Simulation summary

When gaseous BH3(SMe2)⁺ (doublet, cation of: (dimethyl sulfide)trihydridoboron) is calculated with ωB97X-D3(BJ), the maximum Hirshfeld spin population (α − β) of one monoatomic hydrogen ligand on the central boron is 0.22 and the Hirshfeld spin population on the dimethyl sulfide ligand is 0.12.

We ran ωB97X-D3(BJ) on gaseous BH2(vinyl)⁺ (doublet, cation of: vinylborane) and found that its maximum Hirshfeld spin population (α − β) of one monoatomic hydrogen ligand on the central boron is 0.06 and its net spin population on the vinyl moiety from Hirshfeld partitioning is 0.86.

When gaseous BH3(NHMe2)⁺ (doublet, cation of: (dimethylamine)trihydridoboron) is calculated with ωB97X-D3(BJ), the maximum Hirshfeld spin population (α − β) of one monoatomic hydrogen ligand on the central boron is 0.23 and the Hirshfeld spin population on the dimethylamine ligand is 0.08.